DFT results

## GeSiO4 in I41md
r²SCAN results
lowest optical phonon frequency at Γ (imaginary shown as negative): 199.5 cm⁻¹
directionally averaged lattice thermal conductivity κL at room temperature: 33.28 W m⁻¹ K⁻¹
lattice contribution to the thermal conductivity normal to the c axis at room temperature: 29.55 W m⁻¹ K⁻¹
lattice contribution to the c-axis thermal conductivity at room temperature: 40.76 W m⁻¹ K⁻¹
Tr(κL)/3 at room temperature with zero isotopic mass variance: 34.52 W m⁻¹ K⁻¹

## Sc2In2YN5 in R3m
r²SCAN results
lowest optical phonon frequency at Γ (imaginary shown as negative): 80.55 cm⁻¹

## A15 V3Au, +2.4% isotropic strain within the (001) plane
HSE06 results
remark: doubtful: the average over energy may be far from the value at the Fermi level itself, and can even change the other way
N(E) within ~0.2 eV of EF: 0.790 states/eV per atom

## InGa2P3 in Cmc21, +2.4% isotropic strain within the (100) plane
r²SCAN results
calculated bandgap energy: 1.2 eV